First-principles data

HF on an otherwise clean Co(0001) surface, molecularly adsorbed at 1.19 per nm² / r²SCAN+rVV10 / sum of the net atomic Bader charges over the adsorbate: -0.05 e / ΔΦ: -0.03 eV / modulus of the adsorbate's Hirshfeld-projected spin magnetic moment: 0.03 μ_B
WF6 on p(2×1)-O/W(110), 0.5 ML O in threefold hollows, molecularly adsorbed at 0.88 per nm² / r²SCAN+rVV10 / sum of the net atomic Bader charges over the adsorbate: -0.39 e / ΔΦ: 0.54 eV
Si-terminated HfSi(210) slab with Hf(CH3)2 adsorbed (bulk axes b < c < a) / rev-vdW-DF2 / Bader net charge Q_ads: 0.08 e / change in work function due to adsorption of one adsorbate per 1.07 nm²: -0.68 eV / highest-frequency harmonic mode of the adsorbate: 2917 cm-1
SiF2 on the 2×1 reconstructed Si(100) surface terminated by one Cl per dimer atom, molecularly adsorbed at 0.85 per nm² / r²SCAN+rVV10 (remark: at best metastable, as a reacted form is lower in r2SCAN+rVV10) / sum of the net atomic Bader charges over the adsorbate: -0.01 e / ΔE_vac on adsorption: 0.22 eV
monatomic iodine adsorbed on the (100) facet of CoSi terminated by both Co and Si after uptake of 7.7 oxygen adatoms per square nanometer, surface cell area 1.17 nm² / rev-vdW-DF2 (remark: the surface itself rearranges; the layer rearranges into a lower form than its reference; the layer has a lower arrangement that the search missed) / Bader net charge Q_ads: -0.25 e / Δφ on adsorption: -0.23 eV / highest-frequency harmonic mode of the adsorbate: 129 cm-1
CH3NC(CH3)NCH adsorbed on the Al/Ni-terminated NiAl(110) surface / rev-vdW-DF2 / Bader net charge Q_ads: -1.38 e / change in work function due to adsorption of one adsorbate per 0.94 nm²: -1.49 eV / highest-frequency harmonic mode of the adsorbate: 3058 cm-1
Ni(tmeda)Cl adsorbed on Ni/Si-terminated NiSi(111), tmeda: tetramethylethylenediamine / rev-vdW-DF2 / Bader net charge Q_ads: -0.67 e / change in work function due to adsorption of one adsorbate per 1.54 nm²: -1.45 eV / highest-frequency harmonic mode of the adsorbate: 3069 cm-1
TiI4 adsorbed on bare TiN(100), coverage 0.86 per nm², intact / r²SCAN+rVV10 / sum of the net atomic Bader charges over the adsorbate: -0.90 e / ΔΦ: 1.59 eV / modulus of the adsorbate's Hirshfeld-projected spin magnetic moment: 0.93 μ_B